First-principles data

Crystal, System, Functional, Remark, Result
bare Ru(0001), "surface Ru atom (bonded to 9 Ru, and to Si of the adsorbate; level with the adsorbate-free surface's top heavy atom; one of 3 alike) beside reacted SiCl2 (split into ClSi (on Ru) and Cl (on Ru)), coverage 0.99 per nm²", RPBE ΔSCF on r²SCAN+rVV10 geometries, "its lab check passed, but had no case like this; other products may be lower", "core-level Ru 3d5/2 binding energy (from the Fermi level, calibrated to one measured line) 279.60 eV; core-level Ru 3d5/2 binding-energy shift (relative to the substrate's own line) -0.40 eV"
RuAl(110) (clean surface), "surface Ru atom (bonded to 6 Al and 4 Ru, and to C of the adsorbate; 0.1 Å above the adsorbate-free surface's top heavy atom; Ru-Al 2.53 to 2.67 Å, Ru-Ru 2.93 to 3.08 Å, Ru-adsorbate C 1.87 Å) beside reacted W(CO)6 (split into C4O4W (on Al and Ru) and 2 × CO (on Ru)), at a coverage of 1.00/nm²", r²SCAN ΔSCF on r²SCAN+rVV10 geometries, "its lab check passed, but had no case like this; its calibration, in a metal, may not carry over; other products may be lower", "core-level Ru 3d5/2 binding energy (from the Fermi level, calibrated to one measured line) 279.25 eV"